First-principles data

Q: What does r2SCAN give for a neutral interstitial H atom in Sr3Ir4Sn4 (space group I-42m, tetragonal) (33-atom cell, chemical potentials of the pure elements)?
A: The defect formation enthalpy ΔHf is -0.1 eV.

Task: estimate the r2SCAN result for a neutral Zn vacancy defect (site 2 of 2) in ordered Mg0.25Zn0.75Rh (space group R-3m, rhombohedral) (32-atom cell, chemical potentials of the pure elements).
Answer: defect formation enthalpy ΔHf 3.3 eV